First-principles data

With PBE, we obtain for a neutral H interstitial defect in Cs4IrPtF12 in P-3m1 (36 atoms/cell) a greatest distance moved by any host atom of 0.668 Å.
Calculations on the (110) surface of Heusler MnCo2Si in Fm-3m (t_film = 3.9 Å) with LDA yield an average nearest-neighbor distance of 2.321 Å, a distance between the top and bottom atomic planes of the slab of 2.213 Å and a smallest interatomic separation of 2.314 Å.